rhombohedral Ba4MgSe5 (space group R-3m, #166); DD-RSH-CAM+SOC; calculated smallest direct gap: 3.394 eV
chalcopyrite zinc tin nitride; r²SCAN; volume: 13.5 Å³ per atom
tetragonal PbSiS4 (space group I-4, #82); GGA-PBEsol (remark: doubtful); static dielectric constant: 13.6
CuPt-ordered Ga0.5Al0.5As, under 0.5 GPa pressure; GGA-PBEsol; lowest optical phonon at the zone centre (negative if imaginary): 62.27 cm⁻¹; mean lattice thermal conductivity at 300 K: 35.42 W/(m K); lattice thermal conductivity across the c axis at 300 K: 36.80 W/(m K); lattice thermal conductivity along the c axis at 300 K: 32.64 W/(m K); mean lattice thermal conductivity at 300 K with a single isotope of each element: 35.87 W/(m K); vs expt.: Ga0.5Al0.5As (alloy, F-43m) at ambient pressure: thermal conductivity 11 W/(m K) (alloy)
CdB2GeO6 (space group R-3), on the lattice of MgB2GeO6; r²SCAN; calculated band gap: 5.24 eV
tetragonal Au3SnBi2 (space group I4/mmm, #139); LDA; volume: 23.6 Å³ per atom
AgCNS (space group Pnnm), +0.75% biaxial strain in the (001) plane; MACE-MPA-0 (machine-learned potential); lowest optical phonon at the zone centre (negative if imaginary): 18.05 cm⁻¹
orthorhombic MnCrB2 (space group Amm2, #38); HISS; magnetic moment: 0.85 μB per atom